| formula | system | method | remark | relative energy of the final state (zero = neutral passivated site alone + H$_{2}$ gas) [eV] |
|---|---|---|---|---|
| dangling bond on an As atom back-bonded to one As, one Ga and one In, near the interface between Al$_{2}$O$_{3}$ and In$_{0.5}$Ga$_{0.5}$As(001) terminated by As | 1.4 Å into the In0.5Ga0.5As from interface 2, the lower As-terminated (001) face of In0.5Ga0.5As against Al2O3, total charge 0, reaction: As-H + H′2 → As-H′ + HH′ | HISS | one path at one site in one model; an end point may not be fully relaxed; not checked against measurements | 0.16 |